When gaseous Nb(SiMe3)F4 (name: tetrafluoro(trimethylsilyl)niobium) is calculated with binary-encounter-Bethe (BEB) theory on G0W0 levels//ωB97X-D3(BJ) (remark: not checked against measurements), the Maxwellian electron-impact ionization rate coefficient at Te = 2 eV is 3.2e-16 m³/s, the Maxwellian electron-impact ionization rate coefficient at Te = 3 eV is 2.9e-15 m³/s, the Maxwellian electron-impact ionization rate coefficient at Te = 5 eV is 2.2e-14 m³/s and the Maxwellian electron-impact ionization rate coefficient at Te = 10 eV is 1.3e-13 m³/s.
We ran binary-encounter-Bethe (BEB) theory on G0W0 levels//ωB97X-D3(BJ) on gaseous Pt(acac) (name: (acetylacetonato)platinum) (remark: not checked against measurements) and found that its Maxwellian electron-impact ionization rate coefficient at Te = 2 eV is 1.3e-15 m³/s, its Maxwellian electron-impact ionization rate coefficient at Te = 3 eV is 7.9e-15 m³/s, its Maxwellian electron-impact ionization rate coefficient at Te = 5 eV is 4.1e-14 m³/s and its Maxwellian electron-impact ionization rate coefficient at Te = 10 eV is 1.8e-13 m³/s.